First-principles data

[r2SCAN+rVV10] hydroxylated (101) face of α-cristobalite SiO2 with 4.9 OH nm⁻² present as single silanols, band of the bend of OH bonded to Hf and Si (mixed with the Si-O stretch of OH bonded to Si; bend of OH bonded to Si; 2 modes per cell) at the reacting site before the step Hf-O-H* + SiH3(NiPr2) → Hf-O-SiH3* + HNiPr2 (earlier: HfCl4 binds at O-H and loses Cl as HCl, then H2O replaces the grafted group's Cl with OH, releasing HCl (three times)), cell area 1.6 nm² (remark: not checked against measurements): infrared intensity (per cell, field normal to the surface) = 16 km/mol